First-principles data

## L12 TiIr3 [Pm-3m, #221]
r²SCAN results
F_vib(50 K): 30 meV atom⁻¹
F_vib(100 K): 27 meV atom⁻¹
F_vib(200 K): 9 meV atom⁻¹
F_vib(298 K): -20 meV atom⁻¹
F_vib(600 K): -152 meV atom⁻¹
F_vib(1000 K): -386 meV atom⁻¹

## wurtzite copper hydride, n-type conduction
HSE06+SOC results
600 K Seebeck coefficient when doped to 1e+18 carriers per cubic centimeter: -564 uV/K
600 K Seebeck coefficient when doped to 1e+19 carriers per cubic centimeter: -367 uV/K
600 K Seebeck coefficient when doped to 1e+20 carriers per cubic centimeter: -178 uV/K
600 K Seebeck coefficient when doped to 1e+21 carriers per cubic centimeter: -54 uV/K

## Ag2GaAlTe4 [I-4, #82]
r²SCAN results
ordinary index of refraction n_o (E ⊥ c): 2.950
refractive index for light polarized along the c axis: 2.943

## Ru2ZrSi [Fm-3m, #225], at 600 K
r²SCAN results
frequency below which phonons contribute 50% of κ_L in 100 nm grains: 157 cm⁻¹
frequency below which phonons contribute 90% of κ_L in 100 nm grains: 233 cm⁻¹